DFT results

crystal & space group & case & theory & remark & specific surface energy [J/m²] \\
\hline
Nb$_{2}$Sr$_{6}$O$_{11}$ & No. 1 & (011) face & r2SCAN+rVV10 & - & 1.17 \\
HgPm$_{4}$S$_{2}$ & No. 194 & (10$\bar{1}$1) face & r2SCAN+rVV10 & perhaps lowered by a distortion & 0.92 \\
Sn$_{2}$Mg$_{4}$Ca & No. 136 & (211) face & r²SCAN & - & 0.67 \\
VTaB$_{3}$ & No. 63 & (131) face & r²SCAN & - & 2.63 \\
BaLaO & P4/nmm & (001) surface & r2SCAN+rVV10 & - & 0.47 \\
monoclinic lanthanum tantalate & - & (100) face & r²SCAN & - & 0.85 \\
AlNbPd$_{2}$ & No. 225 & (331) face & r²SCAN & - & 1.75 \\
CuCdAuSiSe4 & I-4 & (001) surface & r²SCAN & - & 0.12 \\
cesium silver indium chloride double perovskite & No. 225 & (311) face & r²SCAN & - & 0.27 \\
Al$_{2}$Zn$_{3}$Ag$_{4}$ & No. 2 & (010) face & r²SCAN & - & 1.00 \\
Ga$_{4}$Mg$_{7}$Sr$_{3}$ & No. 71 & (010) face & r²SCAN & - & 0.81 \\
Mg$_{3}$Si$_{4}$O$_{12}$ & No. 9 & (100) face & r2SCAN+rVV10 & may be polar & 1.68 \\
Sm-type lithium & - & (01$\bar{1}$2) face & r²SCAN & - & 0.53 \\
chalcopyrite cadmium tin phosphide & No. 122 & (102) face & r2SCAN+rVV10 & - & 0.85 \\
Ti$_{3}$CrTe$_{6}$ & No. 148 & (2$\bar{1}$$\bar{1}$6) face & r²SCAN & - & 0.35 \\
GaTa$_{4}$Si & No. 124 & (211) face & r²SCAN & - & 2.65 \\
Co$_{2}$Fe$_{8}$Si & No. 12 & (10$\bar{1}$) face & r²SCAN & - & 2.36 \\
Bi$_{2}$ZnSr & No. 139 & (100) face & r2SCAN+rVV10 & - & 0.63 \\
Al$_{4}$Ga$_{2}$O$_{9}$ & No. 165 & (11$\bar{2}$2) face & r²SCAN & - & 1.89 \\
Nb5Ge3B & P63/mcm & (11-20) surface & r²SCAN & - & 2.11 \\
Sn$_{2}$Pd$_{8}$Ge & No. 123 & (113) face & r²SCAN & - & 1.31 \\
Mg$_{2}$SCl$_{2}$ & No. 164 & (0001) face & r²SCAN & - & 0.02 \\
InVTiC & No. 164 & (0001) face & r²SCAN & - & 1.73 \\
Zn$_{3}$Mg$_{2}$SeS$_{4}$ & No. 8 & (30$\bar{2}$) face & r2SCAN+rVV10 & - & 0.70 \\
cinnabar (mercury sulfide) & No. 154 & (10$\bar{1}$2) face & r2SCAN+rVV10 & - & 0.40 \\
InVNbC & No. 186 & (10$\bar{1}$0) face & r²SCAN & - & 1.82 \\
SnZnCuAgTe$_{4}$ & No. 82 & (102) face & r2SCAN+rVV10 & may be polar & 0.49 \\
La2Sn2O7 & P-1 & (001) surface & r²SCAN & - & 0.95 \\
CsKCl$_{2}$O$_{8}$ & No. 166 & (10$\bar{1}$7) face & r²SCAN & - & 0.16 \\
Pd$_{4}$Pr$_{3}$Ge$_{4}$ & No. 71 & (114) face & r²SCAN & - & 1.07 \\
W$_{2}$Ca$_{2}$SrBa$_{3}$O$_{12}$ & No. 1 & (11$\bar{2}$) face & r2SCAN+rVV10 & - & 1.32 \\
GaFe$_{4}$Mn & No. 156 & (0001) face & r²SCAN & - & 2.07 \\